{"compound": "formation of neutral [VO(C4H4O6)(OH)(H2O)2] plus H2O and H⁺ from the [VO2(C4H6O6)(H2O)3]⁺ cation in water", "system": "ligand, in any protonation state: L-tartrate", "method": "LC-ωPBE-D3(BJ)/SMD//B3LYP-D4 with no outer waters and a literature proton hydration energy", "remark": "the same calculation in ωB97M-V/SMD missed its lab check; the method's mean absolute error on like measurements is 4.1 log units", "pKa (25 °C)": -10.3}
{"compound": "reaction [Ga(C10H12N2O8)]⁻ + H2O ⇌ [Ga(C10H12N2O8)(OH)]²⁻ + H⁺ in aqueous solution", "system": "ligand, in any protonation state: ethylenediaminetetraacetate", "method": "ωB97M-V/SMD//B3LYP-D4 with 12 explicit outer waters", "remark": "this method missed its lab check; the method's mean absolute error on like measurements is 1.6 log units; a structure keeps a stray imaginary mode", "pKa (25 °C)": 5.0, "standard reaction Gibbs energy at 25 °C [kJ/mol]": 28.7}
{"compound": "formation of neutral [Pb(C4H4O6)(H2O)2] plus H2O and H⁺ from the [Pb(C4H5O6)(H2O)3]⁺ cation in water", "system": "ligand, in any protonation state: L-tartrate", "method": "ωB97M-V/SMD//B3LYP-D4 with 12 explicit outer waters", "remark": "this method missed its lab check; the method's mean absolute error on like measurements is 1.6 log units", "pKa (25 °C)": -0.6, "standard reaction Gibbs energy at 25 °C [kJ/mol]": -3.4}
{"compound": "aqueous acid–base equilibrium [Pb(C2H6O7P2)(H2O)3] ⇌ H⁺ + [Pb(C2H5O7P2)(H2O)3]⁻", "system": "ligand, in any protonation state: 1-hydroxyethane-1,1-diphosphonate", "method": "LC-ωPBE-D3(BJ)/SMD//B3LYP-D4 with no outer waters and a literature proton hydration energy", "remark": "the same calculation in ωB97M-V/SMD missed its lab check; the method's mean absolute error on like measurements is 4.1 log units", "pKa (25 °C)": 8.2}
{"compound": "aqueous equilibrium [Co(C10H12N2O8)(H2O)]²⁻ ⇌ [Co(C10H12N2O8)(OH)]³⁻ + H⁺", "system": "ligand, in any protonation state: ethylenediaminetetraacetate", "method": "r²SCAN-D4/SMD//B3LYP-D4 with no outer waters and a literature proton hydration energy", "remark": "the same calculation in ωB97M-V/SMD missed its lab check; the method's mean absolute error on like measurements is 4.0 log units", "pKa (25 °C)": 18.2}
{"compound": "deprotonation of [Hg(C2O4)(H2O)3] in water to give [Hg(C2O4)(OH)(H2O)]⁻, H2O and H⁺", "system": "ligand, in any protonation state: oxalate", "method": "r²SCAN-D4/SMD//B3LYP-D4 with 12 explicit outer waters", "remark": "the same calculation in ωB97M-V/SMD missed its lab check; the method's mean absolute error on like measurements is 2.6 log units", "pKa (25 °C)": 4.9}
{"compound": "deprotonation of [Co(HSO4)(H2O)5]²⁺ in water to give [Co(SO4)(H2O)5]⁺ and H⁺", "system": "ligand, in any protonation state: sulfate", "method": "DLPNO-CCSD(T)/CBS//B3LYP-D4 plus ωB97M-V/SMD solvation with no outer waters and a literature proton hydration energy", "remark": "the same calculation in ωB97M-V/SMD missed its lab check; the method's mean absolute error on like measurements is 4.4 log units", "pKa (25 °C)": -10.8}
{"compound": "the aqueous equilibrium [Pb(H3SiO4)(H2O)3]⁺ ⇌ [Pb(H3SiO4)(OH)(H2O)2] + H⁺", "system": "ligand, in any protonation state: silicate", "method": "LC-ωPBE-D3(BJ)/SMD//B3LYP-D4 with no outer waters and a literature proton hydration energy", "remark": "the same calculation in ωB97M-V/SMD missed its lab check; the method's mean absolute error on like measurements is 4.1 log units", "pKa (25 °C)": 8.7}
{"compound": "reaction [Au(SO4)(H2O)]⁻(aq) ⇌ [Au(SO4)(OH)]²⁻(aq) + H⁺(aq)", "system": "ligand, in any protonation state: sulfate", "method": "ωB97M-V/SMD//B3LYP-D4 with 12 explicit outer waters", "remark": "this method missed its lab check; the method's mean absolute error on like measurements is 1.6 log units", "pKa (25 °C)": 9.8, "standard reaction Gibbs energy at 25 °C [kJ/mol]": 56.1}
{"compound": "aqueous dissociation step [Ca(C6H5O7)(H2O)5]⁻ = [Ca(C6H5O7)(OH)(H2O)3]²⁻ + H2O + H⁺", "system": "ligand, in any protonation state: citrate", "method": "ωB97M-V/C-PCM//B3LYP-D4 with no outer waters and a literature proton hydration energy", "remark": "the same calculation in ωB97M-V/SMD missed its lab check", "pKa (25 °C)": 16.9}
{"compound": "[Pb(C2HO4)(H2O)2]⁺(aq) + H2O(aq) ⇌ [Pb(C2O4)(H2O)3](aq) + H⁺(aq)", "system": "ligand, in any protonation state: oxalate", "method": "PBE0-D3(BJ)/SMD//B3LYP-D4 with 12 explicit outer waters", "remark": "the same calculation in ωB97M-V/SMD missed its lab check; the method's mean absolute error on like measurements is 2.2 log units", "pKa (25 °C)": -1.3}
{"compound": "aqueous acid–base equilibrium [CeF3(H2O)4] ⇌ H⁺ + [CeF3(OH)(H2O)3]⁻", "method": "ωB97M-V/SMD//B3LYP-D4 with 12 explicit outer waters", "remark": "this method missed its lab check; the method's mean absolute error on like measurements is 1.6 log units", "pKa (25 °C)": 13.2, "standard reaction Gibbs energy at 25 °C [kJ/mol]": 75.2}